First-principles data

ZrN (space group Fm3̄m, #225), B at a vacancy trap on the N sublattice, B next to 6 Zr by DFT (r2SCAN) => net Bader charge of boron -2.08 e, B Bader volume 14.3 Å³